Task: estimate the ωB97M-V/SMD//B3LYP-D4 result for the reaction of aqueous HF2⁻ with Si(SiH3)3-Cl (a cluster model of Si after halogen etching) that breaks the Si-Cl bond (no further explicit waters, etchant at 1 mol/L, associative path) (remark: this method missed its lab check; with so few waters the separated reactants lie too high, so the etchant seems too reactive).
Answer: Gibbs free energy of the reactant complex relative to the separated reactants at 25 °C 24.2 kJ mol⁻¹, G_rel of the intermediate (adduct, 25 °C, separated reactants as reference) -22.4 kJ mol⁻¹ and relative free energy of the product complex (PC) at 25 °C, with the sum of the isolated reactants set to zero -36.2 kJ mol⁻¹

Task: estimate the ωB97M-V/SMD//B3LYP-D4 result for the aqueous cleavage of the Si-C bond of Si(OH)F2-CH3 (a cluster model of a low-k organosilicate) by OH⁻ with N(CH3)4⁺ (3 further explicit waters, etchant at 1 mol/L, its parts already together, associative path) (remark: this method missed its lab check).
Answer: Gibbs free energy of the reactant complex relative to the separated reactants at 25 °C -31.3 kJ mol⁻¹, free energy of TS1 with respect to the isolated reactants at 25 °C (Si–O formation with 2 H transfers) 32.3 kJ mol⁻¹, G_rel of the intermediate (adduct, 25 °C, separated reactants as reference) -33.1 kJ mol⁻¹, G(TS2) − ΣG(isolated reactants) for Si–C bond breaking with H transfer at 25 °C 107.6 kJ mol⁻¹ and relative free energy of the product complex (PC) at 25 °C, with the sum of the isolated reactants set to zero -137.2 kJ mol⁻¹

Q: What does PBE0-D3(BJ)/SMD//B3LYP-D4 give for SiGe cluster model Ge(GeH3)(SiH3)2-H undergoing Ge-H oxidation by aqueous HO2⁻ (3 further explicit waters, etchant at 1 mol/L, one-step oxidation) (remark: this method missed its lab check)?
A: The Gibbs free energy of the reactant complex relative to the separated reactants at 25 °C is 17.5 kJ mol⁻¹, the Gibbs energy at 25 °C of the activated complex (forming Ge···O and H···O, breaking Ge···H and O···O) minus that of the isolated reactants is 104.4 kJ mol⁻¹ and the relative free energy of the product complex (PC) at 25 °C, with the sum of the isolated reactants set to zero is -330.1 kJ mol⁻¹.

Task: estimate the LC-ωPBE-D3(BJ)/SMD//B3LYP-D4 result for the reaction in water in which H2O2, acting with the F⁻ anion, oxidizes the Ge–Si bond of GeH2(OH)-SiH3 (a molecular model of SiGe) (3 further explicit waters, etchant at 1 mol/L, its parts already together, multistep oxidation) (remark: this method missed its lab check).
Answer: Gibbs free energy of the reactant complex relative to the separated reactants at 25 °C 11.4 kJ mol⁻¹, free energy of TS1 with respect to the isolated reactants at 25 °C (Si–O formation with 2 H transfers) 72.9 kJ mol⁻¹, ΔG (separated reactants → intermediate, bond uncleaved, T = 25 °C) 69.1 kJ mol⁻¹, Gibbs energy of the second transition state relative to the separated reactants (Ge-O forms, Ge-Si breaks and O-O breaks, 25 °C) 104.3 kJ/mol and relative free energy of the product complex (PC) at 25 °C, with the sum of the isolated reactants set to zero -423.6 kJ mol⁻¹

Task: estimate the LC-ωPBE-D3(BJ)/SMD//B3LYP-D4 result for the scission of the Si-N bond of Si(NH2)3-NH2 (a Si3N4 model cluster) by HF2⁻ in aqueous solution (4 further explicit waters, etchant at 1 mol/L, associative path) (remark: this method missed its lab check).
Answer: Gibbs free energy of the reactant complex relative to the separated reactants at 25 °C 3.9 kJ mol⁻¹, free energy of the Si–F bond-forming transition state TS1 relative to the isolated reactants at 25 °C 29.4 kJ mol⁻¹, G_rel of the intermediate (adduct, 25 °C, separated reactants as reference) -26.7 kJ mol⁻¹, ΔG‡(TS2) with respect to the separated reactants for Si–N bond scission at 25 °C 4.3 kJ mol⁻¹ and relative free energy of the product complex (PC) at 25 °C, with the sum of the isolated reactants set to zero -74.2 kJ mol⁻¹

Task: estimate the PBE0-D3(BJ)/SMD//B3LYP-D4 result for Si–O bond scission in aqueous SiF3-OSi(OH)F2, a molecular model of SiO2, by H2O with the aid of H3PO4 (3 further explicit waters, etchant at 1 mol/L, associative path) (remark: this method missed its lab check).
Answer: Gibbs free energy of the reactant complex relative to the separated reactants at 25 °C 1.9 kJ mol⁻¹, ΔG(INT1, adduct) at 25 °C relative to separated reactants 2.1 kJ mol⁻¹, G_rel of the 2nd TS (H transfer, 25 °C, reference: reactants at infinite separation) 3.5 kJ mol⁻¹, ΔG(IM2) relative to isolated reactants (adduct, T = 25 °C) -4.1 kJ mol⁻¹, G(INT3, adduct) − G(separated reactants) at 25 °C 31.0 kJ mol⁻¹ and ΔG(TS4) vs. separated reactants (Si–O cleavage, 25 °C) 38.3 kJ mol⁻¹

Q: What does ωB97M-V/C-PCM//B3LYP-D4 give for the aqueous cleavage of the Si-N bond of SiF2-NH in the ring SiF2NH(SiH2NH)3 (a cluster model of silicon nitride) by HF (3 further explicit waters, etchant at 1 mol/L, associative path) (remark: this method missed its lab check)?
A: The Gibbs free energy of the reactant complex relative to the separated reactants at 25 °C is 34.0 kJ mol⁻¹, the G(TS1) − G(separated reactants) for Si–F bond formation with H transfer at 25 °C is 46.2 kJ mol⁻¹, the ΔG(INT1, adduct) at 25 °C relative to separated reactants is 2.4 kJ mol⁻¹, the G_rel of the 2nd TS (H transfer, 25 °C, reference: reactants at infinite separation) is 20.5 kJ mol⁻¹, the ΔG(IM2) relative to isolated reactants (adduct, T = 25 °C) is -10.2 kJ mol⁻¹ and the relative Gibbs energy of the third transition state (Si-O bond formation, 25 °C, separated reactants = 0) is 14.9 kJ mol⁻¹.

Task: estimate the ωB97M-V/C-PCM//B3LYP-D4 result for the aqueous cleavage of the Si-O bond of SiF-O at a corner of the prism Si6O9, on the edge between its two triangles, whose other corners bear H (a cluster model of SiO2) by water (3 further explicit waters, in pure water, associative path) (remark: this method missed its lab check).
Answer: Gibbs free energy of the reactant complex relative to the separated reactants at 25 °C 25.5 kJ mol⁻¹, free energy of the Si–O bond-forming transition state TS1 relative to the isolated reactants at 25 °C 42.0 kJ mol⁻¹, ΔG(INT1, adduct) at 25 °C relative to separated reactants 37.5 kJ mol⁻¹, G_rel of the 2nd TS (H transfer, 25 °C, reference: reactants at infinite separation) 55.8 kJ mol⁻¹, ΔG(IM2) relative to isolated reactants (adduct, T = 25 °C) 55.0 kJ mol⁻¹ and Gibbs energy ΔG of transition state 3 (involving 2 hydrogen transfers) at 25 °C referenced to the reactants at infinite separation 65.9 kJ mol⁻¹

Q: What does r²SCAN-D4/SMD//B3LYP-D4 give for Si(OSiH3)2(SiH3)-H + NH2O⁻ (Si-H cleavage in water, Si native oxide cluster model) (3 further explicit waters, etchant at 1 mol/L, associative path) (remark: this method missed its lab check)?
A: The Gibbs free energy of the reactant complex relative to the separated reactants at 25 °C is 27.9 kJ mol⁻¹, the G_rel of the intermediate (adduct, 25 °C, separated reactants as reference) is -17.4 kJ mol⁻¹, the free energy of the second transition state (Si–H bond breaking and hydrogen transfer) with respect to the isolated reactants at 25 °C is 23.2 kJ mol⁻¹ and the relative free energy of the product complex (PC) at 25 °C, with the sum of the isolated reactants set to zero is -98.5 kJ mol⁻¹.

Task: estimate the ωB97M-V/C-PCM//B3LYP-D4 result for the aqueous Al(OH)2(H2O)-NH2 + OH⁻ reaction (Al–N cleavage, AlN cluster model) (3 further explicit waters, etchant at 1 mol/L, hydrolysis) (remark: this method missed its lab check; includes the metal's uptake of water; the metal may hold too few waters).
Answer: Gibbs free energy of the reactant complex relative to the separated reactants at 25 °C -21.1 kJ mol⁻¹, relative Gibbs free energy of the Al–N cleavage TS at 25 °C (separated reactants = 0) -24.6 kJ mol⁻¹ and relative free energy of the product complex (PC) at 25 °C, with the sum of the isolated reactants set to zero -42.0 kJ mol⁻¹

Q: What does ωB97M-V/SMD//B3LYP-D4 give for aqueous-phase scission of the gallium–nitrogen bond in Ga(OH)2(H2O)-NH2 (a molecular model for GaN) by H3PO4 (3 further explicit waters, etchant at 1 mol/L, a path on which the metal first binds the new group) (remark: this method missed its lab check; includes the metal's uptake of water; the metal may hold too few waters)?
A: The Gibbs free energy of the reactant complex relative to the separated reactants at 25 °C is -4.1 kJ mol⁻¹ and the free energy of the Ga–O bond-forming transition state TS1 relative to the isolated reactants at 25 °C is 12.2 kJ mol⁻¹.

Q: What does ωB97M-V/C-PCM//B3LYP-D4 give for the aqueous cleavage of the Si-P bond of SiH2(OH)-PH2 (a cluster model of phosphorus-doped silicon) by HF with H3O⁺ (3 further explicit waters, etchant at 1 mol/L, its parts already together, associative path) (remark: this method missed its lab check)?
A: The Gibbs free energy of the reactant complex relative to the separated reactants at 25 °C is 28.5 kJ mol⁻¹, the free energy of TS1 with respect to the isolated reactants at 25 °C (Si–F formation with 2 H transfers) is 56.0 kJ mol⁻¹, the ΔG(INT1, adduct) at 25 °C relative to separated reactants is 14.5 kJ mol⁻¹, the G_rel of the 2nd TS (H transfer, 25 °C, reference: reactants at infinite separation) is 38.0 kJ mol⁻¹, the ΔG(IM2) relative to isolated reactants (adduct, T = 25 °C) is -0.5 kJ mol⁻¹ and the G(INT3, adduct) − G(separated reactants) at 25 °C is -20.1 kJ mol⁻¹.